Computed values

Calculations on CrSBr (Pmmn) (no spin) with LDA (VWN) (remark: doubtful: it includes the strain energy of another functional's geometry) yield an energy referenced to the state obtained from a ferromagnetic (FM) initial guess of 495.5 meV per Cr atom.
Calculations on NiCdO2 (R-3m, rhombohedral) with PBEsol yield a cell volume per atom of 10.8 A^3/atom.
Calculations on GaCuSSe (Cc, monoclinic) with PBEsol yield an enthalpy of formation of -0.53 eV per atom.
With PBE, we obtain for AgFe3B2 (P6422, hexagonal) a maximum atom-resolved spin moment of 2.390 μ_B.
With HSE06@PBE, we obtain for tetragonal SrC2 (I4/mmm, tetragonal) (+3% strain along the [110] axis, no transverse cell relaxation) a calculated smallest direct gap of 3.775 eV.
With PBEsol, we obtain for Ti2ZrPb3O9 (Pm, monoclinic) (+3.6% (001) biaxial strain) a calculated smallest direct gap of 2.294 eV.
Experimentally, unstrained KF (NaCl type, Fm-3m) has a static permittivity of 5.5 (infrared reflectivity oscillator fit). Calculations on carobbiite (KF) (uniaxial strain ∥ [001]: +1%) with PBEsol yield an εs of 6.2.
With PBEsol, we obtain for MgGeO2 (Amm2, orthorhombic) (pressurized to 10 GPa) a lattice parameter a of 2.936 angstrom, a unit-cell parameter b of 3.039 angstrom, a c-axis lattice parameter of 9.450 angstrom, a mass per unit volume of 5.078 g/cc, a mean nearest-neighbour distance of 1.962 angstrom and a shortest Ge–neighbor distance in the first coordination shell of 1.920 angstrom.
With LAK, we obtain for Nb2CN (P4/mmm, tetragonal) (uniaxial strain ∥ [100]: +4.5%) an electronic DOS in a window of about ±0.2 eV centered on the Fermi energy of 0.459 states/eV per atom, an average band velocity magnitude at EF of 7.704 10⁵ m/s, a strain energy of 26.55 meV atom⁻¹ and a uniaxial stress (tension positive) of 15.45 GPa.
With revPBE, we obtain for ordered Sn0.25Ge0.75 (P63mc, hexagonal) (remark: doubtful: it includes the strain energy of another functional's geometry) an enthalpy of formation of 0.08 eV per atom.
With PBE, we obtain for ordered PtGe0.5Si0.5 (P21/m, monoclinic) (+2.25% shear deformation between [010] and [001]) an electronic DOS in a window of about ±0.2 eV centered on the Fermi energy of 0.268 states/eV per atom, a strain energy of 1.868 meV atom⁻¹ and a shearing stress (τ) of 1.635 GPa.
Calculations on W4SSe7 (P3m1) (-2% biaxial strain in the (0001) plane) with PBE+D3(BJ) yield a lattice parameter a of 3.195 angstrom, a c-axis lattice parameter of 25.59 angstrom, a mass per unit volume of 9.694 g/cc, a mean nearest-neighbour distance of 2.502 angstrom, a shortest S–neighbor distance in the first coordination shell of 2.409 angstrom and a distance from S to its farthest first-shell neighbor of 2.409 angstrom.